First-principles data

We ran r²SCAN on Ca3MgSnTe5 (space group R-3m, rhombohedral) and found that its formation enthalpy is -1.38 eV atom⁻¹. We ran r²SCAN on Ta3WNi2 (space group Fmm2, orthorhombic) and found that its crystallographic density D_x is 15.51 g/cm³, its decomposition energy ΔE_d (compound minus competing phases) is 63 meV per atom, its atomisation energy per atom is 7.03 eV atom⁻¹ and its DOS at the Fermi level is 0.73 per eV per atom. We ran RPBE on the (100) surface of CuHf4Se4S4 (space group F-43m) and found that its RPBE adsorption energy of CO is -0.50 eV. When BaZnSbF (space group P4/nmm) is calculated with r2SCAN+rVV10, the crystallographic density D_x is 6.02 g/cm³, the decomposition energy ΔE_d (compound minus competing phases) is -27 meV per atom and the atomisation energy per atom is 3.93 eV atom⁻¹.